Calculated properties

- alpha-Al2O3, Ca_Al–Si_Al, C1-symmetric defect with net charge -2: r2SCAN average Si–O bond length over 2 bonds to the defect Si 1.684 angstrom, net μ_spin 0 μ_B